Computed values

When Mg2HfN2 (P-3m1, #164) is calculated with vdW-DF-cx, the average volume per atom is 13.4 A^3/atom.
When GaAsSb (75% Sb)/AlAs, coherently strained to (110)-oriented In0.3Ga0.7As is calculated with HSE06 + spin-orbit coupling, the E_c(AlAs) - E_c(GaAs0.25Sb0.75) is 0.0673 eV, the E_v(GaAs0.25Sb0.75) - E_v(AlAs) is 1.36 eV, the calculated bandgap of GaAs0.25Sb0.75 is 0.469 eV and the calculated bandgap of AlAs is 1.90 eV.
When P63mc AlN(10-10) on P63/mmc LiO(10-10) is calculated with r²SCAN+rVV10 with HSE06 band edges, the E_v(AlN) - E_v(LiO) is 0.124 eV and the E_c(AlN) - E_c(LiO) is 1.41 eV.
When a-Lu0.6P0.4O1.16N0.5 on 4H-SiC is calculated with r²SCAN (remark: a learned potential made the glass), the volumetric mass density of the gate dielectric is 6.40 g/cm^3 and the high-frequency dielectric constant of the insulator is 3.35.